Relaxed structures from a DFT study of the etch step (*Ge)2(*GeBr)GeBr + HF(g) → (*Ge)2GeBrF + *GeHBr (HF breaking the Ge-Ge dimer bond) on Ge(100)-(2×1), with one Br on each dimer atom

They can include metastable forms, forms that only their symmetry keeps from distorting, and reference structures, such as a clean host or a free molecule. Many lattices were held, and may come from another functional. Learned potentials proposed many of the starting structures, and made any amorphous part.

A slab (8 Br, 1 F, 56 Ge and 17 H atoms), relaxed in r2SCAN+rVV10 with the first 32 atoms held:
82
Lattice="11.3135 0 0 0 11.3135 0 0 0 27.5" pbc="T T F"
H 3.677 0.849 6.007
H 9.331 0.846 6
H 4.808 1.98 6.007
H 10.467 1.982 6
H 0.846 3.674 6
H 6.505 3.677 6.007
H 1.982 4.811 6
H 7.637 4.808 6.007
H 3.674 6.503 6
H 9.334 6.505 6.007
H 4.811 7.639 6
H 10.465 7.637 6.007
H 0.849 9.334 6.007
H 6.503 9.331 6
H 1.98 10.465 6.007
H 7.639 10.467 6
Ge 2.828 0 6.937
Ge 8.485 0 6.937
Ge 0 2.828 6.937
Ge 5.657 2.828 6.937
Ge 2.828 5.657 6.937
Ge 8.485 5.657 6.937
Ge 0 8.485 6.937
Ge 5.657 8.485 6.937
Ge 1.414 1.414 8.352
Ge 7.071 1.414 8.352
Ge 4.243 4.243 8.352
Ge 9.899 4.243 8.352
Ge 1.414 7.071 8.352
Ge 7.071 7.071 8.352
Ge 4.243 9.899 8.352
Ge 9.899 9.899 8.352
Ge 11.29 0.027 9.761
Ge 2.807 2.848 9.763
Ge 8.503 2.813 9.766
Ge 0.016 5.638 9.764
Ge 5.641 5.675 9.763
Ge 2.853 8.464 9.763
Ge 8.468 8.499 9.765
Ge 5.678 11.29 9.761
Ge 4.245 1.414 11.095
Ge 7.074 4.249 11.113
Ge 9.897 7.067 11.114
Ge 1.418 9.906 11.09
Ge 9.896 1.421 11.257
Ge 1.409 4.243 11.252
Ge 4.253 7.066 11.257
Ge 7.074 9.895 11.252
Ge 2.832 0 12.474
Ge 5.649 2.829 12.476
Ge 8.481 5.66 12.512
Ge 0.011 8.493 12.465
Ge 11.303 2.84 12.721
Ge 2.829 5.652 12.704
Ge 5.672 8.476 12.722
Ge 8.486 11.31 12.707
Ge 1.472 1.352 14.014
Ge 6.996 1.465 14.018
Ge 4.297 4.175 14.025
Ge 1.353 7.137 14.009
Ge 9.966 9.83 14.008
Ge 4.181 9.955 14.02
Ge 9.832 4.314 14.066
Ge 7.144 7.009 14.079
Ge 5.124 0.515 15.277
Ge 3.342 2.295 15.278
Ge 7.926 3.341 15.275
Ge 6.139 5.138 15.319
Ge 10.822 6.193 15.308
Ge 9.029 7.991 15.318
Ge 2.303 9.011 15.274
Ge 0.52 10.792 15.266
F 8.516 5.713 17.251
Br 0.016 0.038 17.446
Br 8.495 2.645 17.444
Br 0.346 5.588 17.375
Br 5.369 5.655 17.428
Br 8.426 8.81 17.384
Br 5.619 0.012 17.472
Br 2.836 2.741 17.482
Br 2.837 8.55 17.467
H 8.675 4.869 17.64

A slab (8 Br, 1 F, 56 Ge and 17 H atoms), relaxed in r2SCAN+rVV10 with the first 32 atoms held:
82
Lattice="11.3135 0 0 0 11.3135 0 0 0 27.5" pbc="T T F"
H 3.677 0.849 6.007
H 9.331 0.846 6
H 4.808 1.98 6.007
H 10.467 1.982 6
H 0.846 3.674 6
H 6.505 3.677 6.007
H 1.982 4.811 6
H 7.637 4.808 6.007
H 3.674 6.503 6
H 9.334 6.505 6.007
H 4.811 7.639 6
H 10.465 7.637 6.007
H 0.849 9.334 6.007
H 6.503 9.331 6
H 1.98 10.465 6.007
H 7.639 10.467 6
Ge 2.828 0 6.937
Ge 8.485 0 6.937
Ge 0 2.828 6.937
Ge 5.657 2.828 6.937
Ge 2.828 5.657 6.937
Ge 8.485 5.657 6.937
Ge 0 8.485 6.937
Ge 5.657 8.485 6.937
Ge 1.414 1.414 8.352
Ge 7.071 1.414 8.352
Ge 4.243 4.243 8.352
Ge 9.899 4.243 8.352
Ge 1.414 7.071 8.352
Ge 7.071 7.071 8.352
Ge 4.243 9.899 8.352
Ge 9.899 9.899 8.352
Ge 11.294 0.019 9.763
Ge 2.81 2.848 9.764
Ge 8.505 2.808 9.765
Ge 0.02 5.636 9.762
Ge 5.636 5.678 9.762
Ge 2.847 8.466 9.765
Ge 8.468 8.504 9.764
Ge 5.677 11.293 9.762
Ge 4.244 1.413 11.104
Ge 7.07 4.243 11.103
Ge 9.901 7.069 11.103
Ge 1.413 9.899 11.105
Ge 9.9 1.414 11.253
Ge 1.414 4.243 11.253
Ge 4.243 7.072 11.254
Ge 7.072 9.899 11.253
Ge 2.829 0 12.481
Ge 5.657 2.829 12.482
Ge 8.483 5.658 12.481
Ge -0.001 8.485 12.482
Ge 8.487 0 12.712
Ge 0.001 2.827 12.71
Ge 2.828 5.659 12.712
Ge 5.657 8.486 12.713
Ge 1.477 1.351 14.028
Ge 7.007 1.474 14.029
Ge 4.303 4.18 14.028
Ge 9.843 4.309 14.024
Ge 7.135 7.012 14.029
Ge 1.351 7.135 14.029
Ge 9.962 9.837 14.03
Ge 4.181 9.964 14.03
Ge 5.132 0.526 15.292
Ge 3.346 2.31 15.287
Ge 7.958 3.361 15.266
Ge 6.174 5.141 15.286
Ge 10.789 6.184 15.287
Ge 9.004 7.968 15.291
Ge 2.308 9.007 15.287
Ge 0.523 10.791 15.288
Br 11.293 0.014 17.463
Br 8.493 2.811 17.459
Br 2.8 2.861 17.456
Br 5.68 5.646 17.476
Br 11.296 5.641 17.466
Br 2.852 8.451 17.455
Br 8.466 8.477 17.468
Br 5.671 11.302 17.466
H 8.377 4.886 18.861
F 8.469 5.435 19.604

A slab (8 Br, 1 F, 56 Ge and 17 H atoms), relaxed in r2SCAN+rVV10 with the first 32 atoms held:
82
Lattice="11.3135 0 0 0 11.3135 0 0 0 27.5" pbc="T T F"
H 3.677 0.849 6.007
H 9.331 0.846 6
H 4.808 1.98 6.007
H 10.467 1.982 6
H 0.846 3.674 6
H 6.505 3.677 6.007
H 1.982 4.811 6
H 7.637 4.808 6.007
H 3.674 6.503 6
H 9.334 6.505 6.007
H 4.811 7.639 6
H 10.465 7.637 6.007
H 0.849 9.334 6.007
H 6.503 9.331 6
H 1.98 10.465 6.007
H 7.639 10.467 6
Ge 2.828 0 6.937
Ge 8.485 0 6.937
Ge 0 2.828 6.937
Ge 5.657 2.828 6.937
Ge 2.828 5.657 6.937
Ge 8.485 5.657 6.937
Ge 0 8.485 6.937
Ge 5.657 8.485 6.937
Ge 1.414 1.414 8.352
Ge 7.071 1.414 8.352
Ge 4.243 4.243 8.352
Ge 9.899 4.243 8.352
Ge 1.414 7.071 8.352
Ge 7.071 7.071 8.352
Ge 4.243 9.899 8.352
Ge 9.899 9.899 8.352
Ge 11.294 0.02 9.762
Ge 2.808 2.849 9.765
Ge 8.505 2.809 9.764
Ge 0.02 5.636 9.762
Ge 5.636 5.678 9.762
Ge 2.848 8.466 9.764
Ge 8.467 8.504 9.764
Ge 5.677 11.294 9.762
Ge 4.243 1.414 11.103
Ge 7.07 4.244 11.101
Ge 9.9 7.07 11.103
Ge 1.415 9.901 11.103
Ge 9.9 1.414 11.253
Ge 1.413 4.244 11.256
Ge 4.243 7.072 11.254
Ge 7.071 9.9 11.252
Ge 2.828 0.002 12.482
Ge 5.656 2.833 12.48
Ge 8.484 5.657 12.481
Ge 0 8.485 12.479
Ge 8.485 0.001 12.71
Ge 0 2.827 12.713
Ge 2.829 5.659 12.713
Ge 5.657 8.487 12.712
Ge 1.478 1.354 14.03
Ge 7.004 1.475 14.025
Ge 4.303 4.18 14.031
Ge 9.838 4.306 14.027
Ge 7.134 7.012 14.028
Ge 1.35 7.134 14.027
Ge 9.963 9.839 14.025
Ge 4.179 9.963 14.028
Ge 5.131 0.524 15.287
Ge 3.347 2.31 15.293
Ge 7.953 3.358 15.27
Ge 6.174 5.142 15.286
Ge 10.789 6.182 15.286
Ge 9.006 7.969 15.286
Ge 2.306 9.007 15.284
Ge 0.521 10.793 15.286
Br 5.675 0.008 17.464
Br 11.294 0.022 17.459
Br 2.836 2.846 17.47
Br 8.506 2.822 17.463
Br 0.018 5.634 17.458
Br 5.665 5.638 17.476
Br 2.86 8.46 17.452
Br 8.459 8.512 17.457
H 6.444 2.96 18.873
F 5.873 2.873 19.601

A slab (8 Br, 1 F, 56 Ge and 17 H atoms), relaxed in r2SCAN+rVV10 with the first 32 atoms held:
82
Lattice="11.3135 0 0 0 11.3135 0 0 0 27.5" pbc="T T F"
H 3.677 0.849 6.007
H 9.331 0.846 6
H 4.808 1.98 6.007
H 10.467 1.982 6
H 0.846 3.674 6
H 6.505 3.677 6.007
H 1.982 4.811 6
H 7.637 4.808 6.007
H 3.674 6.503 6
H 9.334 6.505 6.007
H 4.811 7.639 6
H 10.465 7.637 6.007
H 0.849 9.334 6.007
H 6.503 9.331 6
H 1.98 10.465 6.007
H 7.639 10.467 6
Ge 2.828 0 6.937
Ge 8.485 0 6.937
Ge 0 2.828 6.937
Ge 5.657 2.828 6.937
Ge 2.828 5.657 6.937
Ge 8.485 5.657 6.937
Ge 0 8.485 6.937
Ge 5.657 8.485 6.937
Ge 1.414 1.414 8.352
Ge 7.071 1.414 8.352
Ge 4.243 4.243 8.352
Ge 9.899 4.243 8.352
Ge 1.414 7.071 8.352
Ge 7.071 7.071 8.352
Ge 4.243 9.899 8.352
Ge 9.899 9.899 8.352
Ge 11.294 0.019 9.761
Ge 8.505 2.808 9.761
Ge 2.811 2.851 9.764
Ge 0.024 5.637 9.759
Ge 5.635 5.678 9.766
Ge 2.848 8.465 9.766
Ge 8.464 8.502 9.764
Ge 5.676 11.29 9.759
Ge 4.243 1.409 11.099
Ge 7.073 4.241 11.101
Ge 9.905 7.069 11.098
Ge 1.413 9.9 11.104
Ge 9.898 1.413 11.249
Ge 1.428 4.259 11.253
Ge 4.241 7.071 11.263
Ge 7.052 9.882 11.252
Ge 2.828 0.002 12.483
Ge 5.66 2.819 12.475
Ge 8.495 5.652 12.474
Ge 11.311 8.485 12.483
Ge 0.013 2.838 12.688
Ge 2.832 5.671 12.737
Ge 5.641 8.48 12.738
Ge 8.472 11.299 12.689
Ge 1.473 1.37 14.011
Ge 7.006 1.451 14.013
Ge 4.321 4.172 14.026
Ge 9.863 4.305 14.012
Ge 7.143 6.992 14.025
Ge 9.944 9.841 14.011
Ge 1.349 7.161 14.053
Ge 4.152 9.964 14.054
Ge 6.257 5.057 15.243
Ge 5.13 0.523 15.289
Ge 3.35 2.309 15.279
Ge 8.023 3.291 15.256
Ge 10.79 6.183 15.286
Ge 9.005 7.963 15.279
Ge 2.241 9.07 15.321
Ge 0.471 10.842 15.265
F 4.219 7.106 15.449
H 4.448 6.873 16.343
Br 11.181 0.125 17.409
Br 8.518 2.804 17.452
Br 2.809 2.86 17.455
Br 5.774 5.535 17.502
Br 0.012 5.642 17.464
Br 8.45 8.497 17.455
Br 5.674 11.307 17.468
Br 2.615 8.7 17.584

A slab (8 Br, 1 F, 56 Ge and 17 H atoms), relaxed in r2SCAN+rVV10 with the first 32 atoms held:
82
Lattice="11.3135 0 0 0 11.3135 0 0 0 27.5" pbc="T T F"
H 3.677 0.849 6.007
H 9.331 0.846 6
H 4.808 1.98 6.007
H 10.467 1.982 6
H 0.846 3.674 6
H 6.505 3.677 6.007
H 1.982 4.811 6
H 7.637 4.808 6.007
H 3.674 6.503 6
H 9.334 6.505 6.007
H 4.811 7.639 6
H 10.465 7.637 6.007
H 0.849 9.334 6.007
H 6.503 9.331 6
H 1.98 10.465 6.007
H 7.639 10.467 6
Ge 2.828 0 6.937
Ge 8.485 0 6.937
Ge 0 2.828 6.937
Ge 5.657 2.828 6.937
Ge 2.828 5.657 6.937
Ge 8.485 5.657 6.937
Ge 0 8.485 6.937
Ge 5.657 8.485 6.937
Ge 1.414 1.414 8.352
Ge 7.071 1.414 8.352
Ge 4.243 4.243 8.352
Ge 9.899 4.243 8.352
Ge 1.414 7.071 8.352
Ge 7.071 7.071 8.352
Ge 4.243 9.899 8.352
Ge 9.899 9.899 8.352
Ge 11.296 0.018 9.761
Ge 8.505 2.808 9.765
Ge 2.823 2.85 9.766
Ge 0.01 5.648 9.754
Ge 5.636 5.678 9.775
Ge 2.849 8.464 9.768
Ge 8.464 8.489 9.766
Ge 5.664 11.306 9.752
Ge 4.26 1.428 11.126
Ge 7.075 4.239 11.116
Ge 9.887 7.052 11.126
Ge 1.413 9.898 11.106
Ge 9.902 1.414 11.246
Ge 1.438 4.286 11.218
Ge 7.028 9.878 11.214
Ge 4.242 7.075 11.272
Ge 5.693 2.831 12.527
Ge 8.484 5.62 12.527
Ge 0.007 8.465 12.483
Ge 2.846 11.304 12.479
Ge 0.049 2.862 12.639
Ge 8.455 11.263 12.635
Ge 2.821 5.678 12.743
Ge 5.635 8.499 12.741
Ge 1.493 1.399 13.955
Ge 7.021 1.368 14.004
Ge 4.287 4.163 14.044
Ge 9.943 4.295 14.013
Ge 7.15 7.031 14.037
Ge 9.916 9.823 13.958
Ge 1.359 7.186 14.096
Ge 4.127 9.957 14.095
H 7.134 4.171 14.999
Ge 8.226 3.084 15.224
Ge 0.391 10.925 15.155
Ge 5.128 0.509 15.309
Ge 3.342 2.296 15.303
Ge 10.806 6.19 15.312
Ge 9.015 7.974 15.304
Ge 5.688 5.632 15.42
Ge 2.147 9.168 15.359
Br 4.241 7.067 16.511
F 6.335 5.014 16.925
Br 10.946 0.369 17.192
Br 8.448 2.847 17.486
Br 2.84 2.881 17.472
Br 0.037 5.646 17.482
Br 8.433 8.473 17.474
Br 5.67 11.27 17.478
Br 2.173 9.143 17.692

A slab (8 Br, 1 F, 56 Ge and 17 H atoms), relaxed in r2SCAN+rVV10 with the first 32 atoms held:
82
Lattice="11.3135 0 0 0 11.3135 0 0 0 27.5" pbc="T T F"
H 3.677 0.848 6.007
H 9.331 0.846 6
H 4.808 1.98 6.007
H 10.467 1.982 6
H 0.846 3.674 6
H 6.505 3.677 6.007
H 1.982 4.811 6
H 7.637 4.808 6.007
H 3.674 6.503 6
H 9.334 6.505 6.007
H 4.811 7.639 6
H 10.465 7.637 6.007
H 0.848 9.334 6.007
H 6.503 9.331 6
H 1.98 10.465 6.007
H 7.639 10.467 6
Ge 2.828 0 6.937
Ge 8.485 0 6.937
Ge 0 2.828 6.937
Ge 5.657 2.828 6.937
Ge 2.828 5.657 6.937
Ge 8.485 5.657 6.937
Ge 0 8.485 6.937
Ge 5.657 8.485 6.937
Ge 1.414 1.414 8.352
Ge 7.071 1.414 8.352
Ge 4.243 4.243 8.352
Ge 9.899 4.243 8.352
Ge 1.414 7.071 8.352
Ge 7.071 7.071 8.352
Ge 4.243 9.899 8.352
Ge 9.899 9.899 8.352
Ge 5.678 0.004 9.766
Ge 11.288 0.026 9.765
Ge 2.83 2.83 9.753
Ge 8.502 2.812 9.787
Ge 11.309 5.636 9.766
Ge 5.641 5.673 9.764
Ge 2.845 8.468 9.762
Ge 8.483 8.485 9.752
Ge 4.275 1.454 11.147
Ge 7.062 4.253 11.135
Ge 9.86 7.039 11.147
Ge 1.411 9.903 11.098
Ge 1.381 4.183 11.196
Ge 4.245 7.07 11.241
Ge 7.132 9.932 11.196
Ge 9.904 1.409 11.281
Ge 2.822 0.027 12.465
Ge 11.289 8.491 12.466
Ge 5.683 2.874 12.582
Ge 2.755 5.621 12.601
Ge 8.44 5.631 12.583
Ge 5.696 8.559 12.602
Ge 0.02 2.804 12.748
Ge 8.513 11.292 12.749
Ge 1.324 7.076 13.925
Ge 4.24 9.993 13.921
Ge 4.126 4.188 14.012
Ge 7.129 7.191 14.015
Ge 1.478 1.284 14.095
Ge 7.065 1.465 14.079
Ge 9.851 4.253 14.081
Ge 10.035 9.837 14.097
F 6.954 4.363 14.8
Ge 2.468 8.85 15.091
Ge 5.699 5.617 15.249
Ge 5.158 0.511 15.284
Ge 3.337 2.27 15.325
Ge 10.805 6.158 15.287
Ge 9.046 7.98 15.33
Ge 0.713 10.606 15.366
Ge 8.487 2.829 15.535
Br 9.963 1.358 16.593
H 7.883 3.43 16.796
Br 3.382 7.932 17.022
Br 2.778 2.815 17.494
Br 5.876 5.435 17.538
Br 0.019 5.639 17.475
Br 8.498 8.532 17.499
Br 5.674 11.294 17.472
Br 0.768 10.536 17.701
